Computed values

formula & space group & case & functional & remark & result \\
\hline
CuAg$_4$ & P4/nmm & - & r²SCAN+D3(BJ) & - & density of states within about 0.2 eV of the Fermi level 0.269 states/eV per atom \\
Sc$_5$Si$_2$Sb & Fmmm & Ta on the Sc site (Ta$_{\mathrm{Sc}}$) (4-fold site), 1 of 20 replaced & OFR2 & doubtful: it includes the strain energy of another functional's geometry & substitution energy 0.56 eV \\
(110)-oriented HgBaKSb surface & F-43m & 8.7 Å thin film & N12-SX & - & electron affinity 2.30 eV \\
manganese ditelluride & Cmcm & Al on the Mn site (Al$_{\mathrm{Mn}}$), 1 of 8 replaced & r²SCAN+rVV10 & - & density of states within about 0.4 eV of the Fermi level 0.335 states/eV per atom; spin polarisation near the Fermi level 7.97 %; net spin moment of the cell 3.126 μB; largest spin moment on one atom 3.741 μB \\
SrHOI & Pnma & (010) surface, 10.5 Å film & HISS & - & electron affinity 1.47 eV \\
NbTe$_3$ & - & 2D sheet & GGA-PBEsol & - & density of states within about 0.4 eV of the Fermi level 0.465 states/eV per atom \\
hexagonal SnNi$_3$ & - & Lu on the Sn site (Lu$_{\mathrm{Sn}}$), 1 of 6 replaced & PET-MAD-S 1.6 (machine-learned potential) & - & substitution energy -0.66 eV \\
(11-20)-oriented layered hexagonal MoMgN$_2$ surface & - & 4.3 Å thin film & r²SCAN & - & electron affinity 3.83 eV \\
(100)-oriented Rh$_5$Ta$_4$ surface & I4/mmm & 8.4 Å thin film & r²SCAN & - & mean distance to the nearest neighbour 2.562 Å; distance between the film's outermost nuclei 7.221 Å; shortest distance between two atoms 2.482 Å \\
Ir3Al4 & R-3m & neutral Al vacancy (13-fold site), 28-atom cell & SG4 & - & density of states within about 0.4 eV of the Fermi level 0.431 states/eV per atom \\
PrSn2 & Cmmm & (100) surface, 4.5 Å film & SOGGA & doubtful: it includes the strain energy of another functional's geometry & surface energy 1.04 J/m² \\
AgCa$_2$ & I4/mmm & Li on the Ag site (Li$_{\mathrm{Ag}}$), 1 of 9 replaced & r²SCAN & - & density of states within about 0.4 eV of the Fermi level 0.818 states/eV per atom \\
IrMo$_2$ReTa$_4$ & Pmmm & - & r²SCAN & - & density of states within about 0.4 eV of the Fermi level 0.424 states/eV per atom; shear modulus (Hill average) 126.2 GPa; Young's modulus (Hill average) 327.4 GPa; Poisson's ratio (Hill average) 0.297; longitudinal speed of sound in a polycrystal 5.161 km/s; transverse speed of sound in a polycrystal 2.772 km/s \\
La4Ga3Tl & Pmm2 & - & r²SCAN & - & lattice constant a 4.354 Å; lattice constant b 4.682 Å; lattice constant c 11.55 Å; density 6.833 g/cm³; mean distance to the nearest neighbour 3.012 Å; mean distance from Tl to its 2 nearest neighbours 2.827 Å \\
(10-10)-oriented Pt$_2$RhMg$_3$ surface & P-3m1 & 3.8 Å thin film & DFT-LDA & - & work function 3.71 eV \\
HfSeH$_2$ & R3m & - & HISS & - & theoretical widest gap near the Fermi level 1.540 eV; theoretical gap between filled and empty levels 1.540 eV \\